DFT results

Compound	System	Functional	Remark	Result
free-standing (111) slab of monoclinic (P21/c) HfO2 with 8 cation layers	4 H2O(ads) per side per cell, cell area 49 Å²	r²SCAN+rVV10	not checked against measurements	average surface M–O_3c bond length 2.10 Å; ⟨q_Bader⟩ of surface O_3c -1.31 e; average surface M–O_4c bond length 2.17 Å; ⟨q_Bader⟩ of surface O_4c -1.34 e; average bond length d_avg between surface OH and its 1 coordinating cation 2.11 Å; mean net Bader charge of OH attached to 1 cation at the surface -0.69 e
free-standing (100) film of 6 cation layers cut from body-centred tetragonal (P42/mnm) GaN	2×1 slab supercell, top and bottom each binding 2 H2O per 35 Å² cell, (hkl) in the 5.5 × 5.5 × 3.2 Å setting	r²SCAN+rVV10	not checked against measurements	average surface M–O_3c bond length 1.92 Å; ⟨q_Bader⟩ of surface O_3c -1.32 e; average bond length d_avg between surface OH and its 1 coordinating cation 1.87 Å; mean net Bader charge of OH attached to 1 cation at the surface -0.70 e
free-standing (-111) slab of monoclinic (P21/c) Hf0.5Zr0.5O2 with 8 cation layers	interleaved Hf and Zr planes, each face modified by 4 replacement(s) of one O with 2 F per 44 Å² cell	r²SCAN+rVV10	not checked against measurements	average bond length of 3-fold coordinated O at the surface with the higher vacuum level 2.06 Å; average Bader charge of O bonded to 3 cations at the surface with the higher vacuum level -1.26 e; average bond length of 4-fold coordinated O at the surface with the higher vacuum level 2.20 Å; average Bader charge of O bonded to 4 cations at the surface with the higher vacuum level -1.33 e
free-standing (100) film of 2 cation layers cut from body-centred tetragonal (P42/mnm) ZnO	5.5 x 5.5 x 3.3 Å reference cell for hkl, uncovered surfaces	r²SCAN+rVV10	not checked against measurements	average surface M–O_3c bond length 1.87 Å; ⟨q_Bader⟩ of surface O_3c -1.25 e; average surface M–O_4c bond length 1.97 Å; ⟨q_Bader⟩ of surface O_4c -1.26 e
a free-standing (110) film of 8 cation layers cut from polar orthorhombic (Pca21) ZrO2	polar axis c, with 2 H2O taken up on each face per 37 Å² cell	r²SCAN+rVV10	not checked against measurements	average surface M–O_3c bond length 2.10 Å; ⟨q_Bader⟩ of surface O_3c -1.32 e; average bond length d_avg between surface OH and its 1 coordinating cation 1.99 Å; mean net Bader charge of OH attached to 1 cation at the surface -0.67 e; average M–OH bond length for surface OH coordinated to 2 cations 2.19 Å; average net charge from Bader analysis of surface OH attached to 2 metal centers -0.70 e
unsupported 14-cation-layer slab model of the (01-12) surface of α-Ga2O3 (corundum, R-3c)	5.0 x 5.0 x 13.4 Å reference cell for hkl, uncovered surfaces	r²SCAN+rVV10	not checked against measurements	average surface M–O_3c bond length 1.94 Å; ⟨q_Bader⟩ of surface O_3c -1.26 e; average surface M–O_4c bond length 2.02 Å; ⟨q_Bader⟩ of surface O_4c -1.29 e
a free-standing (100) film of 6 cation layers cut from θ (C2/m) Al2O3	indexed on a 11.8 × 2.9 × 5.6 Å cell, 2×1 cell, with 2 H2O taken up on each face per 33 Å² cell	r²SCAN+rVV10	not checked against measurements	average surface M–O_3c bond length 1.84 Å; ⟨q_Bader⟩ of surface O_3c -1.66 e; average bond length d_avg between surface OH and its 1 coordinating cation 1.87 Å; mean net Bader charge of OH attached to 1 cation at the surface -0.79 e; average M–OH bond length for surface OH coordinated to 3 cations 2.04 Å; average net charge from Bader analysis of surface OH attached to 3 metal centers -0.86 e